DFT results

TPSS predicts that a 2D slab of MoWSO3 (remark: doubtful: it includes the strain energy of another functional's geometry) has an E_mix (reference: WMoO4 and WMoS4 sheets of the same type) of 32.45 meV per atom.